Calculated properties

At the r2SCAN level, Ru2BaGe2 (No. 139) shows a real permittivity ε′ at 633 nm of 6.6 and an imaginary part of the relative permittivity at 633 nm of 12. According to r2SCAN, InPt6Ti (No. 123) has a real permittivity ε′ at 633 nm of 11 and an imaginary part of the relative permittivity at 633 nm of 38. At the r2SCAN level, RhRu4Ta5 (No. 123) shows a real permittivity ε′ at 633 nm of 8.4 and an imaginary part of the relative permittivity at 633 nm of 24. According to r2SCAN, InPd5Ge (No. 123) has a real permittivity ε′ at 633 nm of -10 and an imaginary part of the relative permittivity at 633 nm of 25. According to r2SCAN, Ti2ZrMg (No. 99) has a real permittivity ε′ at 633 nm of -7.8 and an imaginary part of the relative permittivity at 633 nm of 26. According to r2SCAN, Ti4AgAu (P4/mmm) has a real permittivity ε′ at 633 nm of -1.3 and an imaginary part of the relative permittivity at 633 nm of 27. According to r2SCAN, Zn12Tm (No. 139) has a real permittivity ε′ at 633 nm of 3.0 and an imaginary part of the relative permittivity at 633 nm of 34. At the r2SCAN level, Sn3CuPd4Ba2 (No. 115) shows a real permittivity ε′ at 633 nm of -5.3 and an imaginary part of the relative permittivity at 633 nm of 9.8. At the r2SCAN level, AuNi3La2Si4 (No. 115) shows a real permittivity ε′ at 633 nm of 1.4 and an imaginary part of the relative permittivity at 633 nm of 14. At the r2SCAN level, Ga2Pt2Y (No. 139) shows a real permittivity ε′ at 633 nm of -12 and an imaginary part of the relative permittivity at 633 nm of 9.3. At the r2SCAN level, Co2LaB2C (No. 139) shows a real permittivity ε′ at 633 nm of -0.97 and an imaginary part of the relative permittivity at 633 nm of 24. According to r2SCAN, Ti2MoC2 (C2/m) has a real permittivity ε′ at 633 nm of 0.79 and an imaginary part of the relative permittivity at 633 nm of 19. At the r2SCAN level, AuRh2Sc2 (No. 127) shows a real permittivity ε′ at 633 nm of -2.9 and an imaginary part of the relative permittivity at 633 nm of 21. According to r2SCAN, Au4Sr2Ba (No. 122) has a real permittivity ε′ at 633 nm of 0.93 and an imaginary part of the relative permittivity at 633 nm of 4.0. According to r2SCAN, Rh3Pt3B2 (Cmcm) has a real permittivity ε′ at 633 nm of -13 and an imaginary part of the relative permittivity at 633 nm of 23. According to r²SCAN+rVV10, La4SiAsSe2 (No. 10) has a real permittivity ε′ at 633 nm of 5.4 and an imaginary part of the relative permittivity at 633 nm of 5.8. According to r2SCAN, In4Rh2Y3 (No. 174) has a real permittivity ε′ at 633 nm of 4.4 and an imaginary part of the relative permittivity at 633 nm of 21. According to r2SCAN, PdSc2Ge (No. 11) has a real permittivity ε′ at 633 nm of -0.74 and an imaginary part of the relative permittivity at 633 nm of 19. According to r2SCAN, W2Rh2Pt (C2/c) has a real permittivity ε′ at 633 nm of 3.6 and an imaginary part of the relative permittivity at 633 nm of 35. According to r2SCAN, Pt2RhCo (No. 65) has a real permittivity ε′ at 633 nm of -22 and an imaginary part of the relative permittivity at 633 nm of 28. According to r2SCAN, Rh7Sc3P4 (No. 12) has a real permittivity ε′ at 633 nm of 6.0 and an imaginary part of the relative permittivity at 633 nm of 23. At the r2SCAN level, AuSnIrSe3 (Cmcm) shows a real permittivity ε′ at 633 nm of 9.6 and an imaginary part of the relative permittivity at 633 nm of 17. According to r2SCAN, Cu12Hf (No. 139) has a real permittivity ε′ at 633 nm of -9.9 and an imaginary part of the relative permittivity at 633 nm of 15. According to r2SCAN, ZnFe7 (No. 139) has a real permittivity ε′ at 633 nm of -2.9 and an imaginary part of the relative permittivity at 633 nm of 16.